Computed values

interstitial C near the SiO2 interfaces with the +c and −c polar faces of 4H-SiC (interface model 3), d = 1.5 Å on the 4H-SiC side of interface 1 with SiO2, Si face (0001), bonding 2C+1Si (q = +2), 1C+3Si (q = -2) | HSE (remark: one site in one model; its depth differs with its charge; this method missed its lab check; includes rebonding) | optical transition level for charge -2 → -1 above E_V of 4H-SiC: 2.14 eV | reorganisation energy released in charge state -1 after vertical charge transition from -2: 0.93 eV | offset ΔQ of the potential energy minima in the configuration coordinate diagram, -1/-2: 4.0 amu^½ Å